{"formula": "tetragonal Ti₅Al₂Sn(114) surface", "sg": "I4/mmm, no. 139", "xc": "learned potential, on a structure that it relaxed and DFT didn't", "E_ads of CO (MLIP energy and geometry, no DFT relaxation) [eV]": -2.19}
{"formula": "tetragonal AgCuZnSnTe₄(100) surface", "sg": "I4̄, no. 82", "case": "slab: large", "xc": "learned potential, on a structure that it relaxed and DFT didn't", "E_ads of CO (MLIP energy and geometry, no DFT relaxation) [eV]": -0.29}
{"formula": "tetragonal LiPd₆As(114) surface", "sg": "I4/mmm, no. 139", "xc": "learned potential, on a structure that it relaxed and DFT didn't", "E_ads of CO (MLIP energy and geometry, no DFT relaxation) [eV]": -1.75}
{"formula": "BaPt2Al", "sg": "Pmmn", "case": "(001) surface", "xc": "learned potential, on a structure that it relaxed and DFT didn't", "E_ads of CO (MLIP energy and geometry, no DFT relaxation) [eV]": -0.92}